Within transition-state theory on r²SCAN+rVV10, one HCl molecule in porous OSG (SiCOH) with CH3/Si = 2/3 (Si27C18O45H54 cell) (diffusion bottleneck in a single cell, its center 2.37 Å from the closest atom of the guest-free glass, closest contact d(H···H) = 2.27 Å) (remark: not checked against measurements; the glass is a bond-switching model; may hold only below about 10^5 Pa; a lower path may be missing; uncertain by an order of magnitude or more; a real film may be far more permeable) is found to have a base-10 logarithm of the gas permeability of that cell in mol/(m·s·Pa) at 25 °C in the dilute limit of -9.9.